r2SCAN run on ordered Ga0.75Al0.25P [P-43m], Li_{Ga} center, atomically ordered alloy finished: shortest Li–P bond length, q = -1 = 2.36 Å, distance of the Li atom from the lattice site, charge -1 = 0.06 Å, shortest Li–P bond length, q = -2 = 2.36 Å, distance of the Li atom from the lattice site, charge -2 = 0.01 Å